Calculated properties

At the r2SCAN+D3(BJ) level, ferroelectric LiNbO3 [R3c] (-3% uniaxial strain along [1-100]) shows a calculated band gap of 3.97 eV. As measured, unstrained LiNbO3 (R3c) has an optical gap of 3.72 eV (single crystal, nominally pure, congruent composition (Li-deficient), optical transmission edge).
According to PBE+D3(BJ), TaWMo$_{2}$Se$_{8}$ [Cm] has a shortest distance from Mo to its first shell of neighbours of 2.536 Å and a longest distance from Mo to its first shell of neighbours of 2.546 Å.
At the GGA-PBEsol level, YScV$_{2}$O$_{6}$ [P$\bar{3}$m1] (spins ferromagnetic) shows a magnetic moment of 0.32 μB per atom.
At the PBE+U level, InCr2Fe3O9 [Cmcm] shows a magnetic moment of 0.07 μB per atom.